{"compound": "hexagonal Y3MgAlS7", "space_group": "#173", "method": "r2SCAN", "shear modulus μ [GPa]": 39.7, "elastic modulus (E) [GPa]": 98.0, "Poisson's ratio": 0.23, "density [g/cm3]": 3.59, "bulk modulus under hydrostatic loading [GPa]": 61.5, "universal elastic anisotropy (AU)": 0.04}